{"formula": "bismuth oxysulfide(100) surface", "sg": "Pnnm", "case": "3.8 Å thick layer", "xc": "PBEsol", "calculated smallest valence-to-conduction band gap at the same k-point [eV]": 1.693}
{"formula": "SrCaSn(110) surface", "sg": "F-43m", "case": "8.2 Å thick layer", "xc": "r²SCAN", "calculated smallest valence-to-conduction band gap at the same k-point [eV]": 0.491}
{"formula": "Cs3F2Cl", "sg": "P-3m1", "xc": "HSE06", "calculated smallest valence-to-conduction band gap at the same k-point [eV]": 6.277}
{"formula": "YAgSSe", "sg": "P21", "xc": "HSE06", "calculated smallest valence-to-conduction band gap at the same k-point [eV]": 1.938}
{"formula": "GaAlN2(010) surface", "sg": "Pna2_1", "case": "9.4 Å thick layer", "xc": "PBEsol", "calculated smallest valence-to-conduction band gap at the same k-point [eV]": 2.412}
{"formula": "Zn2GaPN4", "sg": "I-4", "case": "(100) surface, 6.7 Å film", "xc": "HSE06", "remark": "doubtful: the cell's symmetry or starting geometry may have kept it from a lower structure", "calculated smallest valence-to-conduction band gap at the same k-point [eV]": 1.396}
{"formula": "HfZr3S8", "sg": "R-3m", "xc": "rev-vdW-DF2", "calculated smallest valence-to-conduction band gap at the same k-point [eV]": 0.780}
{"formula": "chalcopyrite copper gallium diselenide", "sg": "I-42d", "experiment": "band gap = 1.7 eV (chalcopyrite)", "xc": "rSCAN", "calculated smallest valence-to-conduction band gap at the same k-point [eV]": 0.513}
{"formula": "BaAg2HfSe4", "sg": "I222", "xc": "HSE06", "calculated smallest valence-to-conduction band gap at the same k-point [eV]": 2.052}
{"formula": "SnInS2Br", "sg": "P21/m", "case": "sheet, 1 layer", "xc": "HSE06", "calculated smallest valence-to-conduction band gap at the same k-point [eV]": 2.662}
{"formula": "In4GaP4Sb", "sg": "Imm2", "xc": "HISS+SOC", "calculated smallest valence-to-conduction band gap at the same k-point [eV]": 1.005, "reciprocal of the direction-averaged inverse hole effective mass [m_0]": 0.185}
{"formula": "Mg2Cd3S3Se2(100) surface", "sg": "Imm2", "case": "8.3 Å thick layer", "xc": "HISS", "calculated smallest valence-to-conduction band gap at the same k-point [eV]": 3.172}